DFT results

HfW$_2$Si$_6$ (C222) by PET-OMat-S (machine-learned potential) (remark: without LO-TO splitting) => highest zone-center phonon frequency 410 cm-1
stannite Cu2ZnGeSe4 (I-42m), -2.4% uniaxial strain along [100] by r²SCAN (remark: without LO-TO splitting) => highest zone-center phonon frequency 267 cm-1
Pd$_7$Ga (Fm$\bar{3}$m) by r²SCAN (remark: without LO-TO splitting) => highest zone-center phonon frequency 241 cm-1
phosphorus trichloride (P$\bar{1}$) by LDA (remark: without LO-TO splitting) => highest zone-center phonon frequency 496 cm-1
Cs2TeI4 (I4/mmm) by PBEsol (remark: without LO-TO splitting) => highest zone-center phonon frequency 134 cm-1
NaAuTe (F$\bar{4}$3m) by PET-MAD-S 1.6 (machine-learned potential) (remark: without LO-TO splitting) => highest zone-center phonon frequency 186 cm-1
Sr$_4$SeTe$_3$ (Cmmm) by LDA (remark: without LO-TO splitting) => highest zone-center phonon frequency 164 cm-1
CsPdH$_3$ (P6$_3$/mmc) by MACE-MPA-0 (machine-learned potential) (remark: without LO-TO splitting) => highest zone-center phonon frequency 1313 cm-1
WMnNiAl (F$\bar{4}$3m), +4.5% shear strain between [001] and [110] by PBEsol (remark: without LO-TO splitting) => highest zone-center phonon frequency 357 cm-1
L12 Ni$_3$Ge (Pm$\bar{3}$m), -3% biaxial strain in the (111) plane by CHGNet 0.3.0 (machine-learned potential) (remark: without LO-TO splitting) => highest zone-center phonon frequency 242 cm-1
Sc$_2$MoAl$_2$Ga (C2/m), +3.6% shear strain between [010] and [100] by HSE06 (remark: without LO-TO splitting) => highest zone-center phonon frequency 430 cm-1
Hf$_2$W$_3$ (R$\bar{3}$m) by r²SCAN (remark: without LO-TO splitting) => highest zone-center phonon frequency 184 cm-1
TaNbBi$_2$O$_{10}$ (Amm2) by HSE06 (remark: without LO-TO splitting) => highest zone-center phonon frequency 939 cm-1
tricalcium silicate (P$\bar{4}$3m) by PBEsol (remark: without LO-TO splitting) => highest zone-center phonon frequency 913 cm-1
H$_4$SnP$_2$F$_2$ (C2/m), -3% biaxial strain in the (001) plane by LDA (remark: without LO-TO splitting) => highest zone-center phonon frequency 2361 cm-1
CaSnS$_3$ (Pnma) by r²SCAN (remark: without LO-TO splitting) => highest zone-center phonon frequency 331 cm-1
BaRuAs (P4/nmm), +2% biaxial strain in the (001) plane, other dimensions held by PBEsol (remark: without LO-TO splitting) => highest zone-center phonon frequency 256 cm-1
SbNO (Cc), -0.5% biaxial strain in the (001) plane by BEEF-vdW (remark: without LO-TO splitting) => highest zone-center phonon frequency 812 cm-1
Cu$_2$AlBS$_4$ (I$\bar{4}$), +1.6% biaxial strain in the (001) plane by PBEsol (remark: without LO-TO splitting) => highest zone-center phonon frequency 607 cm-1
NaLi$_2$F$_3$ (Immm) by r²SCAN (remark: without LO-TO splitting) => highest zone-center phonon frequency 529 cm-1
TiRh$_4$Pt (F$\bar{4}$3m) by SevenNet-l3i5 (machine-learned potential) (remark: without LO-TO splitting) => highest zone-center phonon frequency 322 cm-1
Li$_2$PbI$_4$ (C2/m) by PBEsol (remark: without LO-TO splitting) => highest zone-center phonon frequency 307 cm-1
MgNbPd6 (P4/mmm) by PBEsol (remark: without LO-TO splitting) => highest zone-center phonon frequency 261 cm-1
HfZrSi (P4/nmm), on the lattice of HfTiSi by PET-OMat-S (machine-learned potential) (remark: without LO-TO splitting) => highest zone-center phonon frequency 386 cm-1